Computed values

r²SCAN gives AgScS₂ (R3̄m, #166) a cell volume per atom of 19.4 Å^3/atom.
r²SCAN gives rubidium auride (RbAu) (I4₁/amd, #141) a ratio of the two largest principal plasma energies (smaller/larger) of 1.